At the r²SCAN on r²SCAN+rVV10 geometries level, an isolated slab with 12 metal-atom layers built from bulk ferroelectric Pca21 Hf₀.₅Zr₀.₅O₂ in the (011) orientation (spontaneous polarization along c, Hf and Zr on alternating atomic planes, 1 F⁻ per 37 Å² added at the positive surface with an equal number of O exchanged for F at the negative one) (remark: not checked against measurements; rough, as the bare film leaves this phase) shows an energy change from the bare film (per pair of charges put on the faces, taking up HF and giving off H2O, negative if favorable) of -2.606 eV.

According to r²SCAN+rVV10, an unsupported (100) nanosheet comprising 8 cationic layers of t-ZrO₂ (P42/nmc) (indexing cell 3.6 Å × 3.6 Å × 5.2 Å, H₂O uptake of 2 per 37 Å² per side) (remark: this method missed its lab check; rough, as the bare film leaves this phase) has an energy change from the bare film (per H2O taken up, negative if favorable) of -1.481 eV.

According to LDA on r²SCAN+rVV10 geometries, an unsupported (110) nanosheet comprising 6 cationic layers of t-HfO₂ (P42/nmc) (indexing cell 3.6 Å × 3.6 Å × 5.2 Å, HCl uptake of 1 per 26 Å² per side) (remark: not checked against measurements; the film left that phase as it relaxed, and what it became depends on the search; the bare film was held to its symmetry) has an energy change from the bare film (per HCl taken up, negative if favorable) of -3.311 eV.